Calculated properties

r²SCAN predicts that CsTlO2 (P6_3/mmc, No. 194) has a lattice thermal conductivity along the most conductive direction at 300 K (BTE, r2SCAN) of 3.49 W/(m K).
r²SCAN predicts that Cu2GeS3 (Cmc2_1, No. 36) (temperature: 300) has a lattice thermal conductivity along the most conductive direction at 300 K (BTE, r2SCAN) of 6.74 W/(m K), an isotopically pure average lattice thermal conductivity at 300 K (r2SCAN, BTE) of 6.62 W/(m K), a τ_4ph⁻¹/τ_tot⁻¹ for heat-carrying modes (r2SCAN-BTE, T = 300 K) of 13.6 %, a mean free path above which phonons carry half of the heat at 300 K (Boltzmann transport, r²SCAN) of 143.3 nm, a κL along a at 300 K (BTE, r2SCAN) of 6.46 W/(m K) and a BTE-calculated b-direction phonon thermal conductivity κph at 300 K in r2SCAN of 6.53 W/(m K). Experimentally, Cu2GeS3 (high-temperature, F-43m) has a thermal conductivity of 1.2 W/(m K) (300 K).
r²SCAN predicts that ErCuO2 (R-3m, No. 166) has a lattice thermal conductivity along the most conductive direction at 300 K (BTE, r2SCAN) of 21.00 W/(m K) and a lattice thermal conductivity enhancement on isotopic purification at 300 K (r2SCAN) of 1.77 %.
r2SCAN+rVV10 gives LiBC (P6_3/mmc, No. 194) a lattice thermal conductivity along the most conductive direction at 300 K (BTE, r2SCAN) of 132.71 W/(m K).
r²SCAN gives ZnAlON (Pmc2_1, No. 26) a lattice thermal conductivity along the most conductive direction at 300 K (BTE, r2SCAN) of 28.86 W/(m K).
r2SCAN+rVV10 predicts that CdSiP2 (I-42d) has a lattice thermal conductivity along the most conductive direction at 300 K (BTE, r2SCAN) of 13.15 W/(m K).
r²SCAN predicts that Lu2S3 (R-3c, No. 167) has a lattice thermal conductivity along the most conductive direction at 300 K (BTE, r2SCAN) of 7.65 W/(m K).
r²SCAN gives MgZr(BO3)2 (R-3, No. 148) a lattice thermal conductivity along the most conductive direction at 300 K (BTE, r2SCAN) of 9.93 W/(m K).
r²SCAN gives defect chalcopyrite HgAl2Te4 a lattice thermal conductivity along the most conductive direction at 300 K (BTE, r2SCAN) of 1.87 W/(m K).
r2SCAN+rVV10 gives CsLiZnTe2 (I-4m2) a lattice thermal conductivity along the most conductive direction at 300 K (BTE, r2SCAN) of 2.12 W/(m K).
r²SCAN gives Mg6Al7 (R-3m, No. 166) (temperature: 300) (remark: without scattering by electrons; metallic, and in good metals electrons carry most of the heat; the lattice part leaves out scattering by electrons, so may be too high) a lattice thermal conductivity along the most conductive direction at 300 K (BTE, r2SCAN) of 2.77 W/(m K), an isotopically pure average lattice thermal conductivity at 300 K (r2SCAN, BTE) of 2.69 W/(m K), a κL along a at 300 K (BTE, r2SCAN) of 2.77 W/(m K), a BTE-calculated b-direction phonon thermal conductivity κph at 300 K in r2SCAN of 2.77 W/(m K) and a c-axis phonon thermal conductivity κph at T = 300 K (Boltzmann transport equation, r²SCAN meta-GGA) of 2.44 W/(m K).
r²SCAN predicts that Sr3Si2As4 (C2/c, No. 15) has a lattice thermal conductivity along the most conductive direction at 300 K (BTE, r2SCAN) of 3.83 W/(m K) and a lattice thermal conductivity enhancement on isotopic purification at 300 K (r2SCAN) of 0.5 %.
r²SCAN gives defect chalcopyrite CdAl2Se4 (I-4) a lattice thermal conductivity along the most conductive direction at 300 K (BTE, r2SCAN) of 5.03 W/(m K).
r²SCAN gives RaSb2O6 (Cmcm, No. 63) a lattice thermal conductivity along the most conductive direction at 300 K (BTE, r2SCAN) of 9.14 W/(m K).
r²SCAN gives 2H-LiNbS2 (P63/mmc) a lattice thermal conductivity along the most conductive direction at 300 K (BTE, r2SCAN) of 19.27 W/(m K).
r2SCAN+D4 predicts that WTeSe (P-3m1, No. 164) has a lattice thermal conductivity along the most conductive direction at 300 K (BTE, r2SCAN) of 32.97 W/(m K).